Simulation summary

compound & space group & case & functional & remark & result \\
\hline
adsorbed AlF$_{2}$I on Al/Co-terminated CoAl(110) & - & - & RPBE//rev-vdW-DF2 & the same calculation in rev-vdW-DF2 missed its lab check; a pose with a barely broken bond is lower; some starts fell apart, so it may be short-lived & adsorption energy (negative if bound) -1.12 eV; formation energy (against Al(s), HF(g), HI(g) and H2(g)) -4.36 eV \\
amorphous InGaZnO$_{4}$ with a low mass density of 4.75 g cm⁻³ & - & Zn atom (bonded to 4 O; 3.37 Å from the defect) at interstitial H (charge -1; as H on metal; nearest metals Ga at 1.6 Å, Zn at 2.4 Å, Ga at 3.3 Å, Zn at 3.4 Å and Zn at 3.5 Å) & LAK on r2SCAN geometries & such values missed their lab check; a learned potential made the glass; usually not the lowest form at this charge & quadrupole coupling C_Q of ⁶⁷Zn -24.7 MHz \\
wurtzite CdS & P6$_{3}$mc & substitutional oxygen on the sulfur site (OS) & r2SCAN+rVV10 with HSE06 band edges & - & only stable charge 0.00 e \\
gaseous BiOF⁺ & - & doublet, cation of: fluorooxobismuth & ωB97X-D3(BJ) & - & Hirshfeld charge on the Bi atom 1.27 e; Hirshfeld charge on the O atom -0.09 e; Hirshfeld charge on the F atom -0.18 e; Hirshfeld spin population on the Bi atom -0.01; Hirshfeld spin population on the O atom 0.99; Hirshfeld spin population on the F atom 0.02 \\
wurtzite AlN(0001) capacitor with short-circuited Mo(110) electrodes & - & MFM stack with abrupt interfaces, single-domain FE of 6 cation layers, BCC molybdenum strained to the FE lattice & RPBE on r2SCAN+rVV10 geometries & the same calculation in r2SCAN+rVV10 missed its lab check; the film is so thin that its interfaces distort its middle; includes any change in the interface's bonding & change in the electron barrier on polarization switching (pointing away from the electrode minus toward it) -0.62 eV \\
w-Al$_{0.75}$Sc$_{0.25}$N with 6.25% Hf and 2.08% compensating vacancies on the cation sublattice & - & fully relaxed Al$_{32}$Sc$_{12}$Hf$_{3}$N$_{48}$ supercell, one special quasi-random structure & LDA & - & static permittivity perpendicular to c (at fixed strain) 9.84; static permittivity along c (at fixed strain) 15.78 \\
gaseous SbEtCl2⁺ & - & doublet, cation of: dichloro(ethyl)antimony & ωB97X-D3(BJ) & - & zero-point energy 1.835 eV \\
antipolar orthorhombic (Pbca) ZrO2 with Si on 12.5% of the cation sites, with the dopants filling adjacent cation planes in turn, normal to the polar phase's a axis & - & stress-free, Zr28Si4O64 cell & r²SCAN & not checked against measurements & computed band gap (counting any defect levels) 3.79 eV \\